| Compound | System | Method | Result |
|---|---|---|---|
| transition state of the first step in aqueous-phase Ge-Sn cleavage of the GeSn model compound GeH2(OH)-SnH3 by F⁻ | 3 further explicit waters, etchant at 1 mol/L, direct path with no adduct; at this point: Ge-F forms and Ge-Sn breaks | B3LYP-D4/C-PCM | Ge-Sn distance (bond to the leaving group) 3.089 Å; magnitude of the imaginary frequency 81 cm-1; Ge-F distance (forming bond) 1.829 Å; angle between the forming bond and the bond to the leaving group 81 degrees |
| the second intermediate in the aqueous cleavage of the Ge-Sn bond of GeF3-SnH3 (a cluster model of GeSn) by HF | 3 further explicit waters, etchant at 1 mol/L, associative path; at this point: adduct | B3LYP-D4/C-PCM | Ge-Sn distance (bond to the leaving group) 2.630 Å; Ge-O distance (new bond) 2.124 Å; angle between the new bond and the bond to the leaving group 177 degrees |
| the first intermediate in the aqueous cleavage of the Ge-Sn bond of GeF3-SnH3 (a cluster model of GeSn) by HF | 3 further explicit waters, etchant at 1 mol/L, associative path; at this point: adduct | B3LYP-D4/C-PCM | Ge-Sn distance (bond to the leaving group) 2.664 Å; Ge-O distance (new bond) 2.479 Å; angle between the new bond and the bond to the leaving group 82 degrees |
| second transition state of F⁻ attack on the GeSn model cluster GeH3-SnH3 in aqueous solution (Ge–Sn cleavage pathway) | 3 further explicit waters, etchant at 1 mol/L, direct path with no adduct; at this point: H transfer | B3LYP-D4/C-PCM | Ge-Sn distance (bond to the leaving group) 4.427 Å; magnitude of the imaginary frequency 1184 cm-1 |
| third transition state in the aqueous oxidation of the Ge-Sn bond of GeF3-SnH3 (a cluster model of GeSn) by H2O2 | 3 further explicit waters, etchant at 1 mol/L, multistep oxidation; at this point: Sn-O forms, Ge-Sn breaks and Ge-O breaks | B3LYP-D4/C-PCM | Ge-Sn distance (bond to the leaving group) 3.033 Å; magnitude of the imaginary frequency 143 cm-1 |
| intermediate minimum on the reaction profile for Ge–Sn scission by the F⁻ anion in the water-solvated GeSn model cluster GeH3-SnH3 | 3 further explicit waters, etchant at 1 mol/L, direct path with no adduct; at this point: with the bond broken and a new group on the center | B3LYP-D4/C-PCM | Ge-Sn distance (bond to the leaving group) 4.426 Å |
| intermediate formed during Ge–Sn scission of GeH2(OH)-SnH3 (GeSn model cluster) by OH⁻ in water | 3 further explicit waters, etchant at 1 mol/L, direct path with no adduct; at this point: with the bond broken and a new group on the center | B3LYP-D4/C-PCM | Ge-Sn distance (bond to the leaving group) 4.312 Å |
| the transition state in the aqueous oxidation of the Ge-Sn bond of GeH3-SnH3 (a cluster model of GeSn) by HO2⁻ | 3 further explicit waters, etchant at 1 mol/L, one-step oxidation; at this point: Ge-O forms, Sn-O forms, Ge-Sn breaks, O-O breaks and H transfer | B3LYP-D4/C-PCM | Ge-Sn distance (bond to the leaving group) 2.753 Å; magnitude of the imaginary frequency 503 cm-1; Ge-O distance (forming bond) 2.206 Å; angle between the forming bond and the bond to the leaving group 56 degrees |
| the third transition state in the aqueous cleavage of the Ge-Sn bond of GeF3-SnH3 (a cluster model of GeSn) by HF | 3 further explicit waters, etchant at 1 mol/L, associative path; at this point: Ge-Sn breaks | B3LYP-D4/C-PCM | Ge-Sn distance (bond to the leaving group) 3.820 Å; magnitude of the imaginary frequency 59 cm-1 |
| aqueous GeH2(OH)-SnH3 | before any attack on the bond shown by the dash | B3LYP-D4/C-PCM | Ge-Sn distance (bond to the leaving group) 2.619 Å |